First-principles data

Within SevenNet-0 (machine-learned potential), a neutral missing Hf atom in a sheet of HfVS2Se2 (36-atom supercell, referenced to the pure elements) is found to have a formation energy of 5.07 eV.

CaCuBi in F-43m was studied in DFT-PBEsol (remark: without LO-TO splitting), where its highest zone-center phonon equals 193 cm⁻¹.

Within DFT-r2SCAN, a neutral Al antisite on the Sb site (site 2 of 2) in Ga5AlN3Sb3 in Cm (36-atom supercell, referenced to the pure elements) is found to have a formation energy of 1.60 eV.

Within PET-MAD-S 1.6+D3(BJ) (machine-learned potential), a neutral Th antisite on the Ra site in RaThN2 in P63/mmc (32-atom supercell, referenced to the pure elements) is found to have a formation energy of -1.64 eV.

Within r²SCAN+rVV10, a neutral Sc antisite on the In site in Sc2In2GaN5 in R-3m (30-atom supercell, referenced to the pure elements) (remark: doubtful: it includes the strain energy of another functional's geometry) is found to have a formation energy of -4.40 eV.

Au4GeO4 in P42/n was studied in DFT-r2SCAN (remark: doubtful: two programs disagree under PBEsol), where its formation energy equals -0.50 eV per atom.

Within DFT-PBEsol, the (1 1 0) surface plane of Zr5Fe4Co in P4/mmm (8.9 Å thick) is found to have a mean distance to the nearest neighbour of 2.599 Å, a distance between the film's outermost nuclei of 6.750 Å and a shortest distance between two atoms of 2.506 Å.

A neutral La antisite on the In site in La3Rh2CuIn3 in P31m (27-atom supercell, referenced to the pure elements) was studied in DFT-HSE06 (remark: doubtful: it includes the strain energy of another functional's geometry), where its formation energy equals 0.78 eV.